{"formula": "orthorhombic TmPdAl", "sg": "Pnma", "xc": "r²SCAN", "mean Bader charge (Tm) [e]": 1.55, "mean Bader charge (Pd) [e]": -2.58, "mean Bader charge (Al) [e]": 1.02}
{"formula": "K3AuBi2", "sg": "C2/c", "xc": "r²SCAN+rVV10", "mean Bader charge (K) [e]": 0.75, "mean Bader charge (Au) [e]": -0.80, "mean Bader charge (Bi) [e]": -0.73}
{"formula": "orthorhombic CaSc5Pt6", "sg": "Cmmm", "xc": "r²SCAN", "mean Bader charge (Ca) [e]": 1.34, "mean Bader charge (Sc) [e]": 1.68, "mean Bader charge (Pt) [e]": -1.62}
{"formula": "orthorhombic MgPd2Sb2", "sg": "Pmmn", "xc": "r²SCAN", "mean Bader charge (Mg) [e]": 1.61, "mean Bader charge (Pd) [e]": -0.83, "mean Bader charge (Sb) [e]": 0.02}
{"formula": "HfVB2", "sg": "Amm2", "xc": "r²SCAN", "mean Bader charge (Hf) [e]": 1.47, "mean Bader charge (V) [e]": 0.89, "mean Bader charge (B) [e]": -1.18}
{"formula": "rhombohedral RhPd6Pt12", "sg": "R-3", "xc": "r²SCAN", "mean Bader charge (Rh) [e]": 0.27, "mean Bader charge (Pd) [e]": 0.09, "mean Bader charge (Pt) [e]": -0.07}
{"formula": "monoclinic K2ZrSe2S", "sg": "C2/c", "xc": "r²SCAN+rVV10", "mean Bader charge (K) [e]": 0.82, "mean Bader charge (Zr) [e]": 2.01, "mean Bader charge (Se) [e]": -1.22, "mean Bader charge (S) [e]": -1.21}
{"formula": "rhombohedral Ga2BiAs", "sg": "R3m", "xc": "r²SCAN+rVV10", "mean Bader charge (Ga) [e]": 0.51, "mean Bader charge (Bi) [e]": -0.32, "mean Bader charge (As) [e]": -0.70}
{"formula": "monoclinic CsRuH2Cl8", "sg": "C2/m", "xc": "r²SCAN+rVV10", "mean Bader charge (Cs) [e]": 0.89, "mean Bader charge (Ru) [e]": 1.58, "mean Bader charge (H) [e]": 0.38, "mean Bader charge (Cl) [e]": -0.40}
{"formula": "monoclinic Na3CeBr6", "sg": "C2", "xc": "r²SCAN+U", "mean Bader charge (Na) [e]": 0.88, "mean Bader charge (Ce) [e]": 1.99, "mean Bader charge (Br) [e]": -0.77}
{"formula": "orthorhombic SiB3 (silicon triboride)", "sg": "Imma", "xc": "r²SCAN", "mean Bader charge (Si) [e]": 1.09, "mean Bader charge (B) [e]": -0.36}
{"formula": "rhombohedral Ba3GdIrO6", "sg": "R-3c", "xc": "r²SCAN", "mean Bader charge (Ba) [e]": 1.53, "mean Bader charge (Gd) [e]": 1.99, "mean Bader charge (Ir) [e]": 1.24, "mean Bader charge (O) [e]": -1.30}
{"formula": "orthorhombic Zr4IrZn3", "sg": "Pmmm", "xc": "r²SCAN", "mean Bader charge (Zr) [e]": 1.30, "mean Bader charge (Ir) [e]": -2.21, "mean Bader charge (Zn) [e]": -1.00}
{"formula": "hexagonal TiRhGa", "sg": "P63/mmc", "xc": "r²SCAN", "mean Bader charge (Ti) [e]": 1.27, "mean Bader charge (Rh) [e]": -1.24, "mean Bader charge (Ga) [e]": -0.02}
{"formula": "BiAsTe3", "sg": "P21/m", "xc": "r²SCAN+rVV10", "mean Bader charge (Bi) [e]": 0.76, "mean Bader charge (As) [e]": 0.25, "mean Bader charge (Te) [e]": -0.33}
{"formula": "rhombohedral Hf2SnC (hafnium tin carbide)", "sg": "R-3m", "xc": "r²SCAN", "mean Bader charge (Hf) [e]": 1.65, "mean Bader charge (Sn) [e]": -0.99, "mean Bader charge (C) [e]": -2.30}
{"formula": "hexagonal MgNb3S6", "sg": "P6322", "xc": "r²SCAN", "mean Bader charge (Mg) [e]": 1.71, "mean Bader charge (Nb) [e]": 1.60, "mean Bader charge (S) [e]": -1.09}
{"formula": "orthorhombic V3CrB4", "sg": "Pmm2", "xc": "r²SCAN", "mean Bader charge (V) [e]": 1.11, "mean Bader charge (Cr) [e]": 0.74, "mean Bader charge (B) [e]": -1.02}
{"formula": "orthorhombic SrAu2In5", "sg": "Immm", "xc": "r²SCAN", "mean Bader charge (Sr) [e]": 1.45, "mean Bader charge (Au) [e]": -1.18, "mean Bader charge (In) [e]": 0.18}
{"formula": "trigonal K3Ag2MnBr9", "sg": "P-3m1", "xc": "r²SCAN+U+rVV10", "mean Bader charge (K) [e]": 0.89, "mean Bader charge (Ag) [e]": 0.65, "mean Bader charge (Mn) [e]": 1.37, "mean Bader charge (Br) [e]": -0.59}
{"formula": "triclinic HgAuF5", "sg": "P-1", "xc": "r²SCAN+rVV10", "mean Bader charge (Hg) [e]": 1.41, "mean Bader charge (Au) [e]": 1.54, "mean Bader charge (F) [e]": -0.59}
{"formula": "CaPbAc2O6", "sg": "P21/c", "xc": "r²SCAN", "mean Bader charge (Ca) [e]": 1.56, "mean Bader charge (Pb) [e]": 2.07, "mean Bader charge (Ac) [e]": 2.27, "mean Bader charge (O) [e]": -1.36}
{"formula": "Ga2Te3", "sg": "C2/m", "xc": "r²SCAN+rVV10", "mean Bader charge (Ga) [e]": 0.70, "mean Bader charge (Te) [e]": -0.47}
{"formula": "cubic HfCr2", "sg": "Fd-3m", "xc": "r²SCAN", "mean Bader charge (Hf) [e]": 1.14, "mean Bader charge (Cr) [e]": -0.57}